DFT results

Ca(NH₃)₂(BH₄)₂ (calcium borohydride diammoniate) (No. 60), (001) surface plane, H-terminated, with H and N beneath, from the bulk band edges by r2SCAN+rVV10 → ionization energy 6.3 eV
Mg2HgCdS4 (I-42m), Hg vacancy by r2SCAN with HSE06 band edges (remark: further charges may be stable) → unpaired electrons (charge +4) 0.00, unpaired electrons (charge +2) 0.00, unpaired electrons (charge -1) 1, unpaired electrons (charge -2) 0.00
Ca(H2SO4)2(HSO4)2 (P-1), (001) surface, ending in HO over O, from the bulk band edges by r2SCAN+rVV10 → ionization energy 8.5 eV
Al₃NZr₃ (No. 227), neutral Al vacancy, Al-rich chemical potential, lattice site 16c, frac. coords. [0, 0, 0] by r²SCAN → formation energy 1.8 eV